Computed values

We ran transition-state theory on HSE06-D3(BJ)//r2SCAN+rVV10 on the reaction [C2H3O2]* + Hf(NEtMe)4 → NEtMe* + [C2H3O2]Hf(NEtMe)3 (Hf(NEtMe)4 = tetrakis(ethylmethylamido)hafnium) at a full inhibitor layer of acetic acid (bound by AcOH + NH2* → C2H3O2* + NH3; 4.3 per nm²), less one molecule per cell, on a-Si₃N₄ with 4.3 NH₂/nm² and 4.3 NH/nm² (10 Pa gas pressure, 1.16 nm² cell) (remark: not checked against measurements; crowded by its periodic images; from a constrained structure, not a true saddle; its edge-sharing tetrahedra may be unusually reactive; one patch of a glass that a learned potential made; the slab has a lower form; with estimated vibrations) and found that its log10 of the forward rate constant from the adsorbed state (s⁻¹) at 250 °C is -9.1.

We ran ωB97M-V//ωB97X-D3(BJ) on the dissociative (e,2e) reaction of gas-phase SnClI leading to neutral SnI and the Cl⁺ ion (remark: not checked against measurements) and found that its 0 K thermochemical threshold energy is 16.79 eV.

When the reaction Ni(iPr-dad)* → Ni(CH3CH(CH2)NCHCHNCH(CH3)CH3)* + H* on Ni-terminated δ-Ni2Si(100) (axes b < a < c) (iPr-dad: 1,4-diisopropyl-1,4-diazabutadiene) is calculated with RPBE//rev-vdW-DF2, the ETS − EIS, with the adsorbed reactant as initial state is 1.46 eV.

We ran a collision-limit estimate on r2SCAN-D4//PBE0-D3(BJ) on the gas-phase reaction HfCl3(dmp) → HfCl3 + dmp (dmp: 3-dimethylaminopropyl) (remark: not checked against measurements) and found that its log10 of the upper-bound first-order rate constant (s⁻¹) in the high-pressure limit at 200 °C is -19.5, its log10 of the upper-bound first-order rate constant (s⁻¹) in the high-pressure limit at 300 °C is -12.5 and its log10 of the upper-bound first-order rate constant (s⁻¹) in the high-pressure limit at 400 °C is -7.6.

When an isolated pair of neutral Fe and Ir atoms (lowest electronic state found) is calculated with scalar-relativistic r2SCAN, the HOMO eigenvalue at an interatomic distance of 1.3 Å is -3.83 eV, the HOMO eigenvalue at an interatomic distance of 1.4 Å is -3.92 eV, the HOMO eigenvalue at an interatomic distance of 1.5 Å is -4.49 eV, the HOMO eigenvalue at an interatomic distance of 1.6 Å is -4.55 eV, the HOMO eigenvalue at an interatomic distance of 1.8 Å is -4.72 eV and the HOMO eigenvalue at an interatomic distance of 2 Å is -4.29 eV.

We ran r2SCAN+rVV10 on Mo(C6H6)2 adsorbed on a full inhibitor layer of acetic acid (bound by AcOH → C2H3O2* + ½ H2; 7.4 per nm²), less one molecule per cell, on clean (110) surface of tungsten (1.48 nm² of surface per supercell) (remark: not checked against measurements; a structure isn't fully relaxed) and found that its molecular ΔE_ads (negative for binding) is -0.40 eV.

We ran r2SCAN on r2SCAN+rVV10 geometries on intact adsorbed MeOH on surface-hydroxylated m-ZrO₂(1̄11) (4.5 OH_br/nm²) (adsorption density 0.75 nm⁻²) (remark: a bond of the surface opens) and found that its ΔVL on adsorption with respect to the adsorbate-free substrate is -0.18 eV.

We ran harmonic transition-state theory on RPBE//rev-vdW-DF2 on the reaction SiHBr2* → SiBr2* + H* on Si-terminated ZrSi2(021) (axes c < a < b) and found that its log10 k_fwd (s⁻¹) at 200 °C is 9.0, its log10 k_fwd (s⁻¹) at 300 °C is 9.7, its log10 k_fwd (s⁻¹) at 400 °C is 10.2 and its log10(k_rev/s⁻¹) at 300 °C, per site at unit coverages is 5.7.

We ran DFT (r2SCAN) on an O atom (bonded to 3 Ga; 2.82 Å from the defect) at an O vacancy holding two H (charge +2; as one H on metal and a hydroxyl; the missing O was bonded to 1 In and 2 Ga; nearest metals Ga at 1.6 Å, In at 2.1 Å, Ga at 2.7 Å, Ga at 3.0 Å and In at 3.2 Å) in amorphous In-Ga-O with In:Ga = 1:1 (remark: not checked against measurements; a learned potential made the glass; without the cell's charged background, about 0.2 eV higher per unit of positive charge; with the core hole its sign may differ) and found that its O 1s binding energy shift in the initial-state approximation, relative to the O mean in the pristine film is 0.03 eV and its initial-state chemical shift of the O 1s XPS binding energy from the same atom's defect-free value is 0.20 eV.

We ran r2SCAN+rVV10 on an O atom (bonded to C, and to Mg of the surface; one of 2 alike) of intact adsorbed CO2 on bare (100) face of MgO (adsorption density 0.71 nm⁻²) and found that its O-C bond distance is 1.24 Å, its d(O–Mg_surf) is 2.14 Å and its height above the topmost non-hydrogen atom of the adsorbate-free surface is 2.0 Å.

When an Sc_Al + V_N complex at the (213̄0)-plane 180° domain wall in wurtzite AlN (IDB*, kink density 1 per 2.5 cells, wall displacement via kink migration, defect charge state q = +1, located at (0.333, 0.667, 0) and (0.667, 0.333, 0) in the non-polar reference (parent) cell, wall coverage one per 82 Å²) is calculated with r2SCAN+rVV10 (remark: not checked against measurements; uncorrected for its images' field, which can attract the wall), the easier-direction activation barrier for a domain-wall step across the defect is 0.202 eV, the Eb (wall step through the defect, harder direction) is 0.205 eV, the Ea for domain-wall motion past the defect (overall, easy direction) is 1.418 eV and the Ea for domain-wall motion past the defect (overall, hard direction) is 1.427 eV.

We ran DFT (PBEsol) on α′-Ag3In (space group Pm-3m) (remark: not checked against measurements) and found that its total EPC strength λ is 0.306, its transport EPC constant λtr is 0.317 and its ω_log is 9.18 meV.